formula & case & functional & remark & result \\
\hline
amorphous InGaZnO4 with a low mass density of 5.24 g cm⁻³ & O atom (bonded to 1 In and 2 Ga; 2.85 Å from the defect) at an O vacancy holding two H (charge +2; as one H on metal and a hydroxyl; the missing O was bonded to 2 Ga and 2 Zn; nearest metals Ga at 1.8 Å, Ga at 1.9 Å, Zn at 2.6 Å, Zn at 3.4 Å and Zn at 3.6 Å) & DFT-r2SCAN & such values missed their lab check; a learned potential made the glass; includes a lasting rearrangement of the glass & ¹⁷O QCC (C_Q) 5.59 MHz; quadrupolar asymmetry parameter ηQ 0.38 \\
amorphous In-Ga-Zn oxide (In:Ga:Zn = 2:1:1) & O atom (bonded to 2 In, 1 Ga and 1 Zn at 1.84 to 2.21 Å), defect-free, quenched sample 4 & LAK on r2SCAN geometries & such values missed their lab check; a learned potential made the glass & ¹⁷O QCC (C_Q) -2.49 MHz \\
amorphous In-Ga-Zn oxide (In:Ga:Zn = 10:1:1) & O atom (bonded to 4 In at 2.13 to 2.24 Å), defect-free, quenched sample 4 & r2SCAN with semicore states & such values missed their lab check; a learned potential made the glass & ¹⁷O QCC (C_Q) -0.89 MHz \\